BaP4Te2 (Pnma), electrons | r²SCAN+SOC | thermopower at 900 K for a doping level of 1e+18 cm⁻³ -656 μV K⁻¹ | thermopower at 900 K for a doping level of 1e+19 cm⁻³ -467 μV K⁻¹ | thermopower at 900 K for a doping level of 1e+20 cm⁻³ -280 μV K⁻¹ | thermopower at 900 K for a doping level of 1e+21 cm⁻³ -131 μV K⁻¹